Task: estimate the r2SCAN result for TaNiAu (C2/m).
Answer: elastic tensor component C44 117 GPa, elastic tensor component C55 92.9 GPa, elastic tensor component C66 73.1 GPa, elastic tensor component C15 2.8 GPa, elastic tensor component C25 -14.5 GPa and elastic tensor component C35 30.7 GPa

Q: What does r2SCAN give for Ba2LaBiO6 (P2_1/c)?
A: The elastic tensor component C46 is 3.9 GPa.

Q: What does r2SCAN give for Ti5Zn4Al (P4/mmm)?
A: The elastic tensor component C11 is 210 GPa, the elastic tensor component C12 is 46.9 GPa, the elastic tensor component C13 is 91.0 GPa, the elastic tensor component C33 is 170 GPa, the elastic tensor component C44 is 112 GPa and the elastic tensor component C66 is 44.6 GPa.

Q: What does r2SCAN give for ZrCo2Ge2 (I4/mmm)?
A: The elastic tensor component C11 is 236 GPa, the elastic tensor component C12 is 97.2 GPa, the elastic tensor component C13 is 124 GPa, the elastic tensor component C33 is 262 GPa, the elastic tensor component C44 is 84.1 GPa and the elastic tensor component C66 is 91.0 GPa.

Q: What does r2SCAN give for KZnBP2O8 (C2/c)?
A: The elastic tensor component C46 is 3.0 GPa.

Q: What does r2SCAN give for Ba3TeO6 (Fm-3m) (remark: elastically unstable)?
A: The elastic tensor component C11 is 216 GPa, the elastic tensor component C12 is 44.2 GPa and the elastic tensor component C44 is -2.6 GPa.

Q: What does r2SCAN give for PrPtSi (I4_1md)?
A: The elastic tensor component C11 is 169 GPa, the elastic tensor component C12 is 82.7 GPa, the elastic tensor component C13 is 97.9 GPa, the elastic tensor component C33 is 206 GPa, the elastic tensor component C44 is 39.1 GPa and the elastic tensor component C66 is 47.2 GPa.

Q: What does r2SCAN+rVV10 give for TeSe2 (P21)?
A: The elastic tensor component C11 is 58.9 GPa, the elastic tensor component C12 is 11.5 GPa, the elastic tensor component C13 is 15.9 GPa, the elastic tensor component C22 is 22.9 GPa, the elastic tensor component C23 is 9.3 GPa and the elastic tensor component C33 is 20.2 GPa.

Task: estimate the r2SCAN result for CaZn3(CO3)4 (R32).
Answer: elastic tensor component C11 217 GPa, elastic tensor component C12 137 GPa, elastic tensor component C13 76.7 GPa, elastic tensor component C33 142 GPa, elastic tensor component C44 27.6 GPa and elastic tensor component C14 12.1 GPa

Task: estimate the r2SCAN+U result for MnZrF6 (R-3).
Answer: elastic tensor component C11 26.6 GPa, elastic tensor component C12 -17.8 GPa, elastic tensor component C13 7.9 GPa, elastic tensor component C33 44.0 GPa, elastic tensor component C44 23.2 GPa and elastic tensor component C14 -12.5 GPa

Q: What does r2SCAN give for Ca2Ir2Zn (Immm)?
A: The elastic tensor component C11 is 174 GPa, the elastic tensor component C12 is 103 GPa, the elastic tensor component C13 is 39.3 GPa, the elastic tensor component C22 is 203 GPa, the elastic tensor component C23 is 63.0 GPa and the elastic tensor component C33 is 125 GPa.

Task: estimate the r2SCAN result for FePt8 (I4/mmm).
Answer: elastic tensor component C11 389 GPa, elastic tensor component C12 171 GPa, elastic tensor component C13 223 GPa, elastic tensor component C33 340 GPa, elastic tensor component C44 112 GPa and elastic tensor component C66 63.1 GPa

Q: What does r2SCAN give for YRh2Zn (P4/mmm)?
A: The elastic tensor component C11 is 193 GPa, the elastic tensor component C12 is 109 GPa, the elastic tensor component C13 is 121 GPa, the elastic tensor component C33 is 191 GPa, the elastic tensor component C44 is 65.2 GPa and the elastic tensor component C66 is 88.8 GPa.

Q: What does r2SCAN give for Cu3Au-type MgPt3?
A: The elastic tensor component C11 is 282 GPa, the elastic tensor component C12 is 167 GPa and the elastic tensor component C44 is 112 GPa.

Task: estimate the r2SCAN result for MnPt6In (P4/mmm).
Answer: elastic tensor component C11 292 GPa, elastic tensor component C12 188 GPa, elastic tensor component C13 187 GPa, elastic tensor component C33 289 GPa, elastic tensor component C44 85.3 GPa and elastic tensor component C66 92.8 GPa

Task: estimate the r2SCAN+rVV10 result for SiSeS (P2_1/c).
Answer: elastic tensor component C11 18.3 GPa, elastic tensor component C12 12.4 GPa, elastic tensor component C13 8.8 GPa, elastic tensor component C22 27.6 GPa, elastic tensor component C23 8.8 GPa and elastic tensor component C33 61.3 GPa

Q: What does r2SCAN+rVV10 give for Ti2IrSe6 (C2/m)?
A: The elastic tensor component C44 is 24.1 GPa, the elastic tensor component C55 is 30.1 GPa, the elastic tensor component C66 is 18.7 GPa, the elastic tensor component C15 is 11.0 GPa, the elastic tensor component C25 is 3.9 GPa and the elastic tensor component C35 is 25.2 GPa.

Task: estimate the r2SCAN result for Sc4AsS2 (Cmcm).
Answer: elastic tensor component C44 38.0 GPa, elastic tensor component C55 51.9 GPa and elastic tensor component C66 80.9 GPa

Q: What does r2SCAN+rVV10 give for VOCl3 (Pnma)?
A: The elastic tensor component C11 is 11.7 GPa, the elastic tensor component C12 is 7.7 GPa, the elastic tensor component C13 is 8.7 GPa, the elastic tensor component C22 is 16.5 GPa, the elastic tensor component C23 is 2.5 GPa and the elastic tensor component C33 is 16.9 GPa.

Task: estimate the r2SCAN+U result for Ni2GeF8 (C2/m).
Answer: elastic tensor component C46 -1.9 GPa

Task: estimate the r2SCAN result for La8Sn5Bi (I-4).
Answer: elastic tensor component C16 0.1 GPa

Q: What does r2SCAN give for Sr2Pt (Pnnm)?
A: The elastic tensor component C11 is 43.4 GPa, the elastic tensor component C12 is 20.5 GPa, the elastic tensor component C13 is 18.3 GPa, the elastic tensor component C22 is 42.0 GPa, the elastic tensor component C23 is 21.8 GPa and the elastic tensor component C33 is 44.5 GPa.

Task: estimate the r2SCAN result for CaAu2 (Imma).
Answer: elastic tensor component C11 119 GPa, elastic tensor component C12 44.5 GPa, elastic tensor component C13 109 GPa, elastic tensor component C22 89.7 GPa, elastic tensor component C23 43.8 GPa and elastic tensor component C33 123 GPa

Q: What does r2SCAN+rVV10 give for Ba2CaAl2P4 (C2/m)?
A: The elastic tensor component C11 is 90.5 GPa, the elastic tensor component C12 is 24.3 GPa, the elastic tensor component C13 is 26.6 GPa, the elastic tensor component C22 is 117 GPa, the elastic tensor component C23 is 31.4 GPa and the elastic tensor component C33 is 105 GPa.

Q: What does r2SCAN give for Mg2Zn11 (Pm-3)?
A: The elastic tensor component C11 is 152 GPa, the elastic tensor component C12 is 49.0 GPa and the elastic tensor component C44 is 43.2 GPa.

Q: What does r2SCAN give for ZnInAlS4 (I-4)?
A: The elastic tensor component C11 is 67.3 GPa, the elastic tensor component C12 is 41.2 GPa, the elastic tensor component C13 is 32.5 GPa, the elastic tensor component C33 is 64.3 GPa, the elastic tensor component C44 is 34.6 GPa and the elastic tensor component C66 is 44.1 GPa.

Task: estimate the r2SCAN+rVV10 result for AgTeSe4 (P2/c).
Answer: elastic tensor component C44 1.3 GPa, elastic tensor component C55 8.4 GPa, elastic tensor component C66 9.0 GPa, elastic tensor component C15 -0.6 GPa, elastic tensor component C25 1.8 GPa and elastic tensor component C35 5.0 GPa

Q: What does r2SCAN give for SrBi2HfO6 (R3) (remark: elastically unstable)?
A: The elastic tensor component C11 is 109 GPa, the elastic tensor component C12 is 106 GPa, the elastic tensor component C13 is 30.1 GPa, the elastic tensor component C33 is 79.6 GPa, the elastic tensor component C44 is 20.5 GPa and the elastic tensor component C14 is 1.1 GPa.

Task: estimate the r2SCAN result for Mn4Rh2As3 (Amm2).
Answer: elastic tensor component C44 42.4 GPa, elastic tensor component C55 41.1 GPa and elastic tensor component C66 46.7 GPa

Q: What does r2SCAN give for ZnGa2Sn2 (P4/mbm)?
A: The elastic tensor component C11 is 85.7 GPa, the elastic tensor component C12 is 49.6 GPa, the elastic tensor component C13 is 36.2 GPa, the elastic tensor component C33 is 76.0 GPa, the elastic tensor component C44 is 9.1 GPa and the elastic tensor component C66 is 11.4 GPa.

Q: What does r2SCAN+rVV10 give for La6P3TeS2 (C2/m)?
A: The elastic tensor component C44 is 76.6 GPa, the elastic tensor component C55 is 35.8 GPa, the elastic tensor component C66 is 30.7 GPa, the elastic tensor component C15 is 22.2 GPa, the elastic tensor component C25 is -11.4 GPa and the elastic tensor component C35 is -8.8 GPa.

Task: estimate the r2SCAN result for SrAgAu2Zn (I-4m2).
Answer: elastic tensor component C11 76.7 GPa, elastic tensor component C12 58.5 GPa, elastic tensor component C13 70.2 GPa, elastic tensor component C33 109 GPa, elastic tensor component C44 10.9 GPa and elastic tensor component C66 16.2 GPa